1. KNaV2O6 (C2/c): HSE06 calculated VBM–CBM gap 4.87 eV
2. ScOCl (R-3m): r2SCAN Raman efficiency of the most intense line between 120 and 400 cm⁻¹ 283.3 10⁻⁹ per cm and steradian, total Raman dS/dΩ (non-LO modes, 120–400 cm⁻¹) 479.3 10⁻⁹ per cm and steradian, area of the most intense Raman band in the 120–400 cm⁻¹ range as a percentage of the full-spectrum area 43 %
3. Cs6CdC48 (P2/m), wavelength: 633, thickness: 10: PBEsol redness (a*) 41, color coordinate b* 4, CIE 1976 a,b chroma 41, total solar absorptance of a smooth, flat surface 57 %, luminous transmittance in daylight (10 nm film) 93 %, width of the hyperbolic energy window 0.97 eV
4. Y2B3C2 (Cmmm): r²SCAN with the coupling to phonons r2SCAN Sommerfeld coefficient 7.61 mJ/(mol K²)